[DFT (PBEsol)] CoNi4PdB2 [#31]: maximum local moment m_max = 1.08 μB, magnetisation μ_0M = 0.00 T, Fermi-level spin polarization magnitude = 0.00 %, magnetic energy difference ΔE = E_other − E_FM (lowest-energy other order) = -6 meV per magnetic atom
[hybrid DFT (HSE06)] Na6Li2Co5MnW6O28 [Cm] (remark: the magnetic order is undecided): maximum local moment m_max = 4.35 μB, magnetisation μ_0M = 0.04 T, magnetic energy difference ΔE = E_other − E_FM (lowest-energy other order) = -31 meV per magnetic atom
[DFT (r2SCAN)] ZrTiCrMn2Ni [#8]: maximum local moment m_max = 3.04 μB, magnetisation μ_0M = 0.25 T, Fermi-level spin polarization magnitude = 17 %
[DFT (r2SCAN)] Co5Si3 [P63/mcm]: maximum local moment m_max = 1.06 μB, magnetisation μ_0M = 0.63 T, Fermi-level spin polarization magnitude = 53 %, magnetic energy difference ΔE = E_other − E_FM (lowest-energy other order) = 31 meV per magnetic atom
[r2SCAN+U+rVV10] FeScSb2O6 [P21/c]: maximum local moment m_max = 3.92 μB, magnetisation μ_0M = 0.00 T, magnetic energy difference ΔE = E_other − E_FM (lowest-energy other order) = -12 meV per magnetic atom
[r2SCAN+rVV10] TiP3N6 [#29]: maximum local moment m_max = 0.67 μB, magnetisation μ_0M = 0.00 T, magnetic energy difference ΔE = E_other − E_FM (lowest-energy other order) = -1 meV per magnetic atom
[r2SCAN+rVV10] Sc2VTe5 [#15]: maximum local moment m_max = 2.60 μB, magnetisation μ_0M = 0.00 T, magnetic energy difference ΔE = E_other − E_FM (lowest-energy other order) = -3 meV per magnetic atom
[DFT (r2SCAN)] W4CrFePtCu [P-1]: maximum local moment m_max = 3.23 μB, magnetisation μ_0M = 0.20 T, Fermi-level spin polarization magnitude = 11 %, magnetic energy difference ΔE = E_other − E_FM (lowest-energy other order) = -109 meV per magnetic atom
[r2SCAN+rVV10] Fe3Pd2Sb10 [#18]: maximum local moment m_max = 1.51 μB, magnetisation μ_0M = 0.00 T, Fermi-level spin polarization magnitude = 0.00 %, magnetic energy difference ΔE = E_other − E_FM (lowest-energy other order) = -41 meV per magnetic atom
[DFT (r2SCAN)] SrCaNd2Co4 [#156] (remark: 4f moments left out): maximum local moment m_max = 1.61 μB, magnetisation μ_0M = 0.00 T, Fermi-level spin polarization magnitude = 6 %, magnetic energy difference ΔE = E_other − E_FM (lowest-energy other order) = -27 meV per magnetic atom
[r2SCAN+rVV10] Y3Zr2N4 [#164]: maximum local moment m_max = 0.12 μB, magnetisation μ_0M = 0.00 T, Fermi-level spin polarization magnitude = 0.00 %
[r2SCAN+U+rVV10] CsRbCu4F12 [#5]: maximum local moment m_max = 1.17 μB, magnetisation μ_0M = 0.00 T, magnetic energy difference ΔE = E_other − E_FM (lowest-energy other order) = -49 meV per magnetic atom
[DFT (r2SCAN)] Ca4Nd4Cu3Al2O16 [#139] (remark: 4f moments left out): maximum local moment m_max = 0.49 μB, magnetisation μ_0M = 0.00 T, magnetic energy difference ΔE = E_other − E_FM (lowest-energy other order) = -57 meV per magnetic atom
[DFT (r2SCAN)] VMoCoAgZnSi [#6] (remark: the magnetic order is undecided): maximum local moment m_max = 1.87 μB, magnetisation μ_0M = 0.13 T, Fermi-level spin polarization magnitude = 1 %
[r2SCAN+rVV10] Bi2Cu2O5 [#45]: maximum local moment m_max = 0.57 μB, magnetisation μ_0M = 0.00 T, magnetic energy difference ΔE = E_other − E_FM (lowest-energy other order) = -76 meV per magnetic atom
[DFT (r2SCAN)] Mn3Fe6Ir3Ga4 [#8]: maximum local moment m_max = 3.57 μB, magnetisation μ_0M = 1.01 T, Fermi-level spin polarization magnitude = 17 %, magnetic energy difference ΔE = E_other − E_FM (lowest-energy other order) = -28 meV per magnetic atom